Calculated properties

* Sr3Al2P4 (No. 58): r²SCAN+rVV10 specific isochoric heat capacity cv at T = 298 K 0.459 kJ/(kg K)
* Na2Cd3Br8 (No. 12): r²SCAN+rVV10 mean force-constant self-term for Na 32 N/m, mean force-constant self-term for Cd 75 N/m, mean force-constant self-term for Br 55 N/m
* AuInSe2 (No. 121): r²SCAN and r²SCAN+rVV10 largest linear electro-optic coefficient 3.00 pm/V, (n³r)_max 53.5 pm/V, largest electro-optic n³r normalised to the permittivity along the field 5.10 pm/V
* YAuO3 (No. 11), at 300 K: r2SCAN meta-GGA median heat-carrier speed in the least thermally conductive direction 1.5 km s⁻¹, κ-weighted median phonon lifetime for transport along the least conductive direction 16 ps
* RbAuCl4 (No. 15), electron transport: r²SCAN + spin-orbit coupling (remark: The electrons are so heavy that they may hop rather than move in bands, which the calculation assumes) (PF/τ)_max (300 K) 14 ×10¹⁰ W/(m K² s), (PF/τ)_max (600 K) 14 ×10¹⁰ W/(m K² s), (PF/τ)_max (900 K) 11 ×10¹⁰ W/(m K² s)
* CaMn2SnO6 (No. 146): r²SCAN+U net magnetic moment μ 0.80 μB per atom
* CoTaTe2 (No. 156), at 600 K: r²SCAN+rVV10 frequency ω at which the normalized cumulative κL of 100 nm grains reaches 50% 62 cm⁻¹, frequency ω at which the normalized cumulative κL of 100 nm grains reaches 90% 98 cm⁻¹
* BaSb (No. 187): r²SCAN+rVV10 and r²SCAN maximum thickness-shear-mode (TSM) coupling coefficient k² 0.7 %, maximum e31,f of a clamped film 0.13 C/m², energy-harvesting figure of merit FOM_max 0.2 GPa
* Ba3Ru2O9 (No. 167): r2SCAN meta-GGA distance between the nearest ruthenium and oxygen atoms 1.82 angstrom, distance between the nearest barium and oxygen atoms 2.84 angstrom
* Ba2SnSbP (No. 11), electron transport: HSE06 + spin-orbit coupling thermoelectric power (TEP) at 900 K with doping of 1e+18 per cubic centimetre -125 μV K⁻¹, thermoelectric power (TEP) at 900 K with doping of 1e+19 per cubic centimetre -162 μV K⁻¹, thermoelectric power (TEP) at 900 K with doping of 1e+20 per cubic centimetre -133 μV K⁻¹
* La2(CN2)NCl (No. 65): r2SCAN meta-GGA formation enthalpy -1.60 eV/atom
* double perovskite Ba2ZnUO6, electron transport: HSE06 + spin-orbit coupling (remark: The electrons are so heavy that they may hop rather than move in bands, which the calculation assumes) (PF/τ)_max (300 K) 0.33 ×10¹⁰ W/(m K² s), (PF/τ)_max (600 K) 0.17 ×10¹⁰ W/(m K² s), (PF/τ)_max (900 K) 0.12 ×10¹⁰ W/(m K² s)